According to PET-OMat-S (machine-learned potential), orthorhombic CdPb3SeTe3 in #47 (-3.6% uniaxial strain along [010]) has an E_strain of 12.97 meV atom⁻¹ and a stress along the uniaxial loading direction (positive for tension) of -3.832 GPa. At the LDA+SOC level, WMoSe2Te2 in P3m1 (remark: doubtful: it includes the strain energy of another functional's geometry) shows an E_f of -0.38 eV per atom. At the PET-OMat-S (machine-learned potential) level, orthorhombic Sn2GePb in #24 shows a Voigt–Reuss–Hill shear modulus of 17.51 GPa and a modulus of elasticity (Hill average) of 45.10 GPa. In the lab, CsCl (Pm-3m) shows a band gap of 8.3 eV. According to GW (G0W0 from PBE), rock salt CsCl has a computed lowest direct band-gap energy E_dir of 7.581 eV.